At the r2SCAN level, monoclinic Y2CaSi2S8 (space group Cc) (T = 300 K) shows a lattice thermal conductivity of 0.61 W/(m K), an isotopically pure lattice thermal conductivity of 0.61 W/(m K), a lattice thermal conductivity in 100 nm grains of 0.57 W/(m K), a lattice thermal diffusivity of 0.38 mm²/s, an isochoric heat capacity of 1.61 MJ/(m³ K) and a heat capacity weighted anharmonic linewidth percent of frequency of 5.3.
At the r2SCAN level, orthorhombic Sr2BaO3 (space group Immm) (T = 300 K) shows a lattice thermal conductivity (a) of 4.1 W/(m K), a lattice thermal conductivity (b) of 3.6 W/(m K) and a lattice thermal conductivity (c) of 3.3 W/(m K).
At the r2SCAN+rVV10 level, trigonal Al2Mg2Te2Se3 (space group P-3m1) (T = 600 K) shows a lattice thermal conductivity of 1.6 W/(m K), an isotopically pure lattice thermal conductivity of 1.7 W/(m K), a lattice thermal conductivity in 100 nm grains of 1.4 W/(m K), a lattice thermal diffusivity of 1.1 mm²/s, an isochoric heat capacity of 1.56 MJ/(m³ K) and a heat capacity weighted anharmonic linewidth percent of frequency of 7.7.
According to r2SCAN, fergusonite NbTmO4 (T = 300 K) has a lattice thermal conductivity (a) of 5.7 W/(m K), a lattice thermal conductivity (b) of 4.2 W/(m K) and a lattice thermal conductivity (c) of 5.5 W/(m K).